First-principles data

[DD-r2SCAN] zinc-blende GaSb (F-43m), Ga on Sb's site, in its lowest form at each charge (remark: not checked against measurements): isotropic elastic dipole in charge state -2 with the Fermi level at the VBM (positive for lattice expansion) = -3.0 eV
[hybrid DFT (HSE06)] GaP, point defect Mo_Ga, energetically preferred configuration in each charge state (remark: not checked against measurements): isotropic elastic dipole in charge state -1 with the Fermi level at the VBM (positive for lattice expansion) = 0.4 eV